HISS run on alpha-quartz SiO₂, carbon incorporated on the silicon sublattice adjacent to fluorine incorporated on the oxygen sublattice, net spin 0 μB at charge +1 and 1 μB at charge 0, in a metastable form at charge +1 (remark: it has rearranged away from the named sites; such values missed their lab check) finished: vertical emission energy for radiative capture of an electron by the defect in charge state +1 = 1.26 eV, vertical optical ionization energy, electron to the conduction band, initial charge state 0 = 6.03 eV, vertical emission energy for radiative hole capture at charge state 0 = 2.94 eV, E_abs for hole photoemission to the valence band from q = +1 (vertical) = 7.72 eV
HSE06 ΔSCF on r2SCAN geometries run on α-Al₂O₃ in R3̄c, rhombohedral, germanium incorporated on the aluminum sublattice adjacent to yttrium incorporated on the aluminum sublattice, charge +1, atom: Ge with 6 O at 1.87 to 1.94 Å, part of the defect (remark: such values missed their lab check) finished: Ge 2p core-level shift with respect to Ge_Al in the +1 charge state = -0.18 eV
r2SCAN run on Ti_Mo at the coincidence interface of tetragonal MoSi₂(110) with 3C-SiC(111) terminated by Si, one solute atom per 0.71 nm², matched at 4:9 surface cells, rotated by 0.1°, SiC strained by -2% and -2.3% (remark: not checked against measurements; an idealized interface, with no sites tried inside the SiC) finished: segregation energy at the most stable site, relative to a substitutional site in bulk MoSi₂ (negative = favorable segregation) = -0.91 eV
r2SCAN+rVV10//rev-vdW-DF2 run on reaction AlCl₃* → AlCl₂* + Cl* on Al-terminated Al₃Ta(110) precovered with 8.6 CH₃O per nm², 1.4 nm² cell (remark: the same calculation in rev-vdW-DF2 missed its lab check on clean surfaces' barriers; the surface itself rearranges; the layer rearranges into a lower form than its reference; it may split as it lands; the saddle has no imaginary mode on a rigid slab; counts from the reactant's rearranged layer; the top may be too high, as its layer is in a higher form than the reactant's) finished: reaction barrier measured from the adsorbed reactant = 1.37 eV
HSE06 run on N on O's site in amorphous In-Ga oxide (In:Ga = 1:5), at an O site originally bonded to Ga at 1.86 Å, Ga at 1.89 Å, In at 2.08 Å (remark: a learned potential made the glass; not checked against measurements, and a related check on crystals missed; a single hole may be bound too weakly; one site in one model; includes a lasting rearrangement of the glass) finished: (1+/0) charge transition level below the CBM = 2.17 eV, (1+/0) charge transition level above the VBM = 1.07 eV
r2SCAN run on cubic Y₂O₃, nitrogen incorporated on the oxygen sublattice, net spin 0 μB at charge +1 and 1 μB at charge 0 (remark: one charge is never the lowest (negative U); the spin is unsure; from an extrapolated curve; such values missed their lab check) finished: Franck–Condon relaxation energy in charge state +1 after a vertical transition from charge state 0 = 1.37 eV
LAK on r2SCAN geometries run on glassy In₂O₃, O atom (bonded to 4 In; 2.82 Å from the defect) at an O vacancy holding one H (charge +1; as H on metal; the missing O was bonded to 4 In; nearest metals In at 2.0 Å, In at 2.3 Å, In at 2.4 Å, In at 2.8 Å and In at 4.0 Å) (remark: such values missed their lab check; a learned potential made the glass) finished: nuclear quadrupole coupling constant C_Q of ¹⁷O = -2.19 MHz
r2SCAN+rVV10 run on hydroxylated monoclinic HfO2(-111), with 2.3 terminal OH and 2.3 bridging OH per nm², reaction O-H* + GeCl4 → O-GeCl3* + HCl (first ligand exchange), 1.31 nm² cell (remark: not checked against measurements; other bonds change too) finished: E(separated products) − E(separated reactants) = -0.36 eV, energy of reaction with all products still adsorbed, relative to the isolated reactants = -1.03 eV, desorption energy E_des of the gaseous product = 0.67 eV
PBEsol on HSE06 geometries run on wurtzite AlN in P63mc, Zn on Al's site, charge 0, spin 1/2, about C3v symmetry, nucleus: N with 4 Al at 1.89 to 1.90 Å, 2.92 Å from the atom with the most spin, mean of 3 alike finished: isotropic part of the nitrogen-14 hyperfine tensor = 1.68 MHz, dipolar hyperfine coupling T of ¹⁴N (A∥ = A_iso + 2T) = 2.47 MHz, CQ(¹⁴N) = 0.27 MHz, Voronoi spin population of the atom = 0.047 electrons
PBEsol at r2SCAN's lattice run on GaN, beryllium incorporated on the gallium sublattice adjacent to a vacant nitrogen site, charge 0, C3v symmetry, local vibrational mode: the highest of 3, 2-fold degenerate (remark: may lie within the host's longitudinal optical band) finished: harmonic vibrational wavenumber = 776 cm-1
HSE06 run on ordered Mg₀.₇₅Cd₀.₂₅Te in P4̄3m, cubic, carbon interstitial defect, an ordered alloy (remark: a lower state may be missing; a charge may not be stable; this method missed its lab check) finished: maximum stable charge state, q_max = 3 e
r2SCAN+rVV10 run on ZrO₂ (polar orthorhombic, No. 29) doped with Mg and Ta on 6.25% and 12.5% of the cation sites respectively, stress-free, one quasi-random Zr26Ta4Mg2O64 cell finished: cell volume normalized per cation site = 33.39 Å³, mean displacement of the anions along the polar axis from the cubic fluorite positions = 0.275 Å
PBEsol run on zinc-blende ZnS in F4̄3m, cubic, nickel diffusing interstitially, path: the lowest for long-range travel, charge 0 (remark: not checked against measurements) finished: migration energy = 0.62 eV, volume of migration, defined as +∂Em/∂p = 0.5 Å³, dE_m/dε for in-plane biaxial strain, (001) plane (ε > 0 in tension, min. over orientations) = -5 meV/%, dE_m/dε for in-plane biaxial strain, (001) plane (ε > 0 in tension, max. over orientations) = -1 meV/%, lower limit over orientations of the slope of hopping barrier versus tensile strain, uniaxial loading along [110] = -20 meV/%, largest (most positive) strain coefficient of the migration energy among orientations, under uniaxial tension along [110] = 19 meV/%
r2SCAN-D4/SMD//B3LYP-D4 run on aqueous cleavage of the Al-O bond of [Al(OH)3-OSi(OH)3]⁻ (a cluster model of a silicate of Al) by water, 3 further explicit waters, in pure water, hydrolysis (remark: this method missed its lab check; includes the metal's uptake of water; the metal may hold too few waters; forms with a further bridge, which can be much lower, were left out) finished: transition-state Gibbs energy with respect to the separated reactants (Al–O scission, 25 °C) = 46.5 kJ mol⁻¹
RPBE//r2SCAN+rVV10 run on NiCl₂ surface with (101̄4) orientation, ligand transfer Cl* + BBr3 → Br* + BClBr2, which hands Br to a top Ni atom (originally bonded to 5 Cl), 1.44 nm² cell (remark: r2SCAN+rVV10 missed its lab check on barriers; a lower path may exist; the saddle may be that of another motion) finished: reaction barrier with respect to the adsorbed reactant = 0.93 eV, transition state energy with respect to the separated reactants = 1.14 eV, ETS − E_products(ads) = 1.04 eV, overall activation energy with desorption included, taken as the largest climb from any state to a later one = 1.14 eV
HSE06 run on cubic diamond (C), substitutional aluminum dopant adjacent to a substitutional sulfur dopant, in its lowest form at each charge finished: lowest eigenvalue of the elastic dipole tensor in charge state -1, with the Fermi level at the VBM (positive for lattice expansion) = 32.5 eV, intermediate principal value of the elastic dipole tensor (positive = expansive) for charge state -1, Fermi level at the VBM = 36.6 eV, elastic dipole tensor, max. principal value (q = -1, EF at VBM, > 0 for expansion) = 95.9 eV